## C9H11ClN2O (P-1), at 1 GPa
HISS results
remark: doubtful
hole mass (harmonic mean over directions): 1.559 m_e